When Cs2V3O8 in P4bm is calculated with r2SCAN+U, the occupation n_5p per Cs atom is 6.0, the occupied Cs 5p band centre relative to the VBM is -7.67 eV, the occupation n_3d per V atom is 3.0, the occupied V 3d band centre relative to the VBM is -4.48 eV, the occupation n_2p per O atom is 4.8 and the occupied O 2p band centre relative to the VBM is -3.79 eV.

We ran r2SCAN on In₅Ru₂La₄ in P2/m, no. 10 and found that its interband part of Im ε(ω) at a photon energy of 3 eV is 12 and its interband part of Im ε(ω) at a photon energy of 5 eV is 6.8.

We ran r2SCAN on Ga₇Ta₃ in C2/m, no. 12 and found that its D(EF) with spin-orbit interaction is 0.30 per eV per atom.

When Ce2RuZn4 in P4/nmm is calculated with r2SCAN, the DOS at EF is 0.70 per eV per atom.